Calculated properties

Calculations on NiTi4BN4 (P4/nmm) with r2SCAN yield a magnetization M of 0.00 Bohr magnetons per atom.